Task: estimate the r²SCAN result for Ga₃PdIr₂ (P4/mmm).
Answer: lattice parameter along the a axis 2.915 angstrom, cell parameter along the c axis 9.971 angstrom, density ρ 13.72 g/cm^3, mean nearest-neighbour (NN) spacing 2.631 angstrom, shortest Ga nearest-neighbour distance 2.613 angstrom and longest Ga bond length in the first coordination shell 3.248 angstrom

Task: estimate the SevenNet-0 (machine-learned potential) result for ZrIrCu (Cmcm) (at 20 GPa).
Answer: min. optical phonon freq. at Γ (imag. as negative) 69.70 cm-1

Q: What does PBEsol give for BiScBa₂O₆ (R3̄) (remark: doubtful: the cell is unstable against strain in DFT)?
A: The second-order elastic constant C11 is 124.6 GPa, the second-order elastic constant C12 is 201.8 GPa, the second-order elastic constant C13 is 82.52 GPa, the second-order elastic constant C33 is 235.2 GPa and the second-order elastic constant C44 is 26.32 GPa.

Task: estimate the PBEsol result for MgAs₂ (I4₁22) (+3.6% shear strain between [110] and [001]) (remark: without LO-TO splitting).
Answer: top zone-centre optical mode 297 cm-1

Task: estimate the MACE-MPA-0 (machine-learned potential) result for Mg2Cd2Hg2TeS5 (C2) (+3% uniaxial strain along [010]).
Answer: strain-induced change in total energy 1.550 meV/atom and uniaxial stress σ (positive in tension) 0.638 GPa

Task: estimate the r²SCAN result for Zr₂N₂O (C2/m).
Answer: lattice parameter along the a axis 10.66 angstrom, b lattice parameter 4.253 angstrom, cell parameter along the c axis 6.902 angstrom, density ρ 5.358 g/cm^3, mean nearest-neighbour (NN) spacing 2.099 angstrom and conventional-cell β 116.2 °

Q: What does HSE06 give for HgCd₂S₂Se (P1)?
A: The calculated smallest valence-to-conduction band gap at the same k-point is 1.542 eV.

Task: estimate the PBEsol+D3(BJ) result for B₂NP (P4̄m2).
Answer: calculated smallest valence-to-conduction band gap at the same k-point 1.175 eV

Q: What does rMS-RPBEl give for V4SiSe8 (F-43m)?
A: The calculated energy gap is 0.00 eV.

Q: What does SCAN give for ordered Sn₀.₂₅Si₀.₂₅Ge₀.₅ (P4̄m2) (-2.25% biaxial strain in the (001) plane)?
A: The average volume per atom is 24.1 A^3/atom.

Q: What does HSE06 give for NbTaMg₄N₆ (Cm) (remark: doubtful: it includes the strain energy of another functional's geometry)?
A: The formation enthalpy is -1.09 eV atom⁻¹.

Q: What does LAK give for Mg₂Ca₄Sb₃As (Cm)?
A: The conduction-band effective mass is 0.33 mₑ.

Task: estimate the BEEF-vdW result for Cs2SrCaBr6 (Fm-3m) (remark: doubtful).
Answer: mh* (harmonic average over directions) 1.759 mₑ

Q: What does PBEsol give for Tl₂Ba (Imma)?
A: The mean density of states in a window of roughly ±0.2 eV centred on EF is 0.308 states/eV per atom.

Task: estimate the HSE06+BSE result for Mo₂HfO₈ (P3̄m1) (-2.4% biaxial strain in the (0001) plane).
Answer: exciton binding energy (lowest direct state) 1.393 eV, energy of the first bright exciton 3.632 eV and index of refraction n at a wavelength of 589 nm accounting for electron-hole attraction 2.039

Task: estimate the r²SCAN result for Sr2CuGa3 (P-6m2).
Answer: density ρ 4.973 g/cm^3, mean nearest-neighbour (NN) spacing 2.774 angstrom, lattice parameter along the a axis 4.282 angstrom, cell parameter along the c axis 9.420 angstrom and mean Cu-site bond distance (CN = 3) 2.472 angstrom

Q: What does LDA give for Rb2LaYO4 (P2/m)?
A: The conduction-band effective mass is 0.61 mₑ.

Q: What does r²SCAN give for Na2YScSe3S (Pm)?
A: The average volume per atom is 23.6 A^3/atom.

Task: estimate the r²SCAN result for Zr3NbN2 (Amm2).
Answer: mean density of states in a window of roughly ±0.2 eV centred on EF 0.393 states/eV per atom, direction-averaged Drude plasma frequency 3.807 eV and orientation-averaged ρλ product 16.89 10⁻¹⁶ Ω m²

Task: estimate the HSE06 result for HfSi3O8 (C2/m).
Answer: calculated smallest valence-to-conduction band gap at the same k-point 5.277 eV

Task: estimate the r²SCAN result for L12 Pd₃Mn.
Answer: formation enthalpy -0.37 eV atom⁻¹

Q: What does r²SCAN give for Ni₄Pt (I4/m) (-1.5% uniaxial strain along [110])?
A: The min. optical phonon freq. at Γ (imag. as negative) is 153.6 cm-1.

Q: What does HSE06+BSE give for Mg2ZnO3 (Immm) (+1.6% uniaxial strain along [001], other dimensions held)?
A: The index of refraction n at a wavelength of 589 nm accounting for electron-hole attraction is 1.963.

Q: What does PET-OMat-S (machine-learned potential) give for AgPdSrBa (Amm2)?
A: The average volume per atom is 32.1 A^3/atom.